Simulation summary

At the DD-PBE0 on HSE06 geometries level, the F<sub>O</sub>–Ca<sub>Hf</sub> pair in monoclinic HfO<sub>2</sub> (P2<sub>1</sub>/c, monoclinic) (charge 0, spin 1/2, on the O site with 3 Hf at a mean 2.08 Å, about C1 symmetry, nucleus: Hf with 7 O at 2.04 to 2.24 Å, 3.19 Å from the atom with the most spin) (remark: this charge is never the stable one; the isotropic part lacks core polarization) shows a ¹⁷⁷Hf isotropic hyperfine parameter a<sub>iso</sub> of -5.78 MHz and a ¹⁷⁷Hf anisotropic hyperfine parameter b (A∥ = a + 2b) of -0.24 MHz.